Calculated properties

crystal & space group & case & theory & calculated occupied-unoccupied gap [eV] \\
\hline
AlCa₂GeAs & P-1 & Pb(As), substitution level 1/6 & r²SCAN+rVV10 & 0.062 \\
MoO₃-II & - & Bi(Mo), substitution level 1/8 & SOGGA11 & 0.463 \\